formula  case  theory  remark  result
the Σ21 (4-21)[11-2] symmetric tilt grain boundary in fluorite CoSi2  -  r2SCAN  may include another fault beside the boundary; a lower structure may exist; may depend on the cell's size  r_max of interstitial sites (site centre to nearest nucleus) 2.38 Å
gas-phase dissociative ionization e⁻ + GaMe(OMe)2 → Ga(OMe)2 + CH3⁺ + 2 e⁻  -  CCSD(T)//ωB97X-D3(BJ)  not checked against measurements  thermochemical threshold E_th(0 K) 13.12 eV
aqueous [MnCl2(H2O)4]⁺  octahedral, quintet  B3LYP-D4/C-PCM with no outer waters  -  Mn–Cl bond distance 2.241 Å; shortest Mn–O(aqua) bond length 2.133 Å; longest Mn–O(aqua) distance 2.141 Å
wurtzite GaN containing 16.7 at.% lutetium relative to total cations  (0001)-oriented film at +2% biaxial strain, single Ga40Lu8N48 special quasirandom structure, monodomain  PBEsol  the same calculation in r2SCAN+rVV10 missed its lab check  effective piezoelectric coefficient d33,f of a clamped film along the film normal 6.87 pm/V